DFT results

tetragonal Mn2HfAs2 (I4/mmm), (110) biaxial strain, ε = -1%
functional: PET-OMat-S (machine-learned potential)
E(ε) − E(0): 2.274 meV per atom
mean in-plane normal stress in the tension-positive convention: -2.512 GPa